First-principles data

Task: estimate the r2SCAN+rVV10 result for MoTe [P6₃/m, hexagonal] (nonmagnetic calculation).
Answer: volume 27.2 Å³ per atom

Q: What does r2SCAN+U+rVV10 give for Fe₃O₄(OH)·2H₂O [Cc, monoclinic]?
A: The formation energy is -1.35 eV per atom.

Q: What does DFT (r2SCAN) give for LaRhH₃ [Pm3̄m, cubic]?
A: The shear modulus is 23 GPa and the Young's modulus is 64 GPa.

Task: estimate the DFT (r2SCAN) result for lithium nitridoferrate(III) [Cmce, orthorhombic].
Answer: formation energy -0.56 eV per atom